At the PBEsol level, substitutional Mn on the Al site at the Σ3 (111)[1-10] symmetric tilt grain boundary of CsCl-type NiAl (0.57 nm² per solute atom) (remark: not checked against measurements) shows a lowest segregation energy, referenced to a substitutional site in bulk NiAl (negative values favour segregation) of 0.00 eV.
At the ωB97M-V/SMD//B3LYP-D4 with no outer waters level, aqueous [AgCl2]⁻ (linear, singlet) shows a WBI(Ag–Cl) of 0.33.